First-principles data

Formula & Space group & Case & Functional & Remark & E$_{surf}$ [J/m²] \\
\hline
Cu$_3$Ni (100) & I4/mmm & film 7.1 angstroms in thickness & r²SCAN & - & 1.98 \\
BTeZr$_2$ (11-20) & P6$_3$/mmc & film 3.6 angstroms in thickness & PET-MAD-S 1.6 (machine-learned potential) & - & 1.48 \\
Ga$_5$PSb$_4$ (100) & Imm2 & film 4.2 angstroms in thickness & HSE06 & doubtful: it includes the strain energy of another functional's geometry & 0.43 \\
N$_2$OZr$_2$ (101) & I4/mmm & film 11.3 angstroms in thickness & r2SCAN+D3(BJ)-ATM & - & 1.16 \\
manganese(II) nitride (0001) & R-3c & film 9.1 angstroms in thickness & PET-OMat-S (machine-learned potential) & - & 1.32 \\
Al$_5$AuIrLa (010) & Imm2 & film 11.0 angstroms in thickness & PET-OMAD-S (machine-learned potential) & - & 1.30 \\
SrCuP & P-6m2 & (11-20) surface, 18.2 Å film & r2SCAN-L & doubtful: it includes the strain energy of another functional's geometry & 0.92 \\
CaCuPdZn (11-20) & R3m & film 6.4 angstroms in thickness & PBEsol & - & 1.14 \\
Mg$_2$PtSr (11-20) & R3m & film 11.5 angstroms in thickness & r2SCAN+SOC & doubtful: it includes the strain energy of another functional's geometry & 0.75 \\
As$_3$In$_4$P (100) & Pmn2$_1$ & film 10.7 angstroms in thickness & r²SCAN & - & 0.63 \\
La$_2$NiO$_6$Ti (11-20) & R-3 & film 8.3 angstroms in thickness & r²SCAN & not the ground state & 1.17 \\
CrNi5 & P4/mmm & (101) surface, 9.5 Å film & MEAM (force field) & - & 2.01 \\